Calculations on tricarbonyl(cycloheptatriene)molybdenum adsorbed on a full inhibitor layer of aniline (bound by aniline → C6H6N* + ½ H2; 2.7 per nm²) on bare tungsten(110) (1.48 nm² supercell) with optB88-vdW//r2SCAN+rVV10 (remark: not checked against measurements) yield a molecular ΔE_ads (negative for binding) of -0.88 eV.

With optB88-vdW//r2SCAN+rVV10, we obtain for dicarbonyl(cyclopentadienyl)(ethyl)ruthenium adsorbed on a full inhibitor layer of butanethiol (bound by BuSH → C4H9S* + ½ H2; 6.1 per nm²) on bare copper(111) (1.48 nm² supercell) (remark: not checked against measurements) a molecular ΔE_ads (negative for binding) of -0.54 eV.

Calculations on tetrakis(dimethylamido)hafnium adsorbed on a full inhibitor layer of butyltrihydroxysilane (bound by Si(nBu)(OH)3 → SiC4H11O3* + ½ H2; 5.1 per nm²) on bare ruthenium(0001) (1.57 nm² supercell) with r2SCAN+rVV10 (remark: not checked against measurements) yield a molecular ΔE_ads (negative for binding) of -0.67 eV.

Calculations on tetrakis(dimethylamido)hafnium adsorbed on a full inhibitor layer of octylphosphonic acid (bound by OctPO3H2 + OH* → PC8H18O3* + H2O; 4.1 per nm²) on a-SiO2 slab with 4.1 surface OH per nm² (1.45 nm² supercell) with optB88-vdW//r2SCAN+rVV10 (remark: not checked against measurements; one patch of a glass that a learned potential made; the slab has a lower form) yield a molecular ΔE_ads (negative for binding) of -1.10 eV.

Calculations on Mo(CO)6 adsorbed on a full inhibitor layer of 1,3-dimethylimidazol-2-ylidene (bound by IMe → C5H7N2* + ½ H2; 3.4 per nm²), less one molecule per cell, on clean TiN(100) (1.78 nm² supercell) with optB88-vdW//r2SCAN+rVV10 (remark: not checked against measurements) yield a molecular ΔE_ads (negative for binding) of -1.09 eV.

With rev-vdW-DF2//r2SCAN+rVV10, we obtain for MoCl5 adsorbed on a full inhibitor layer of bis(dimethylamino)dimethylsilane (bound by SiMe2(NMe2)2 + H* → SiC4H12N* + C2H7N; 1.7 per nm²), less one molecule per cell, on a-HfO2 slab with 6.7 surface OH per nm² (1.19 nm² supercell) (remark: not checked against measurements; its electronic state is in doubt; one patch of a glass that a learned potential made) a molecular ΔE_ads (negative for binding) of -0.74 eV.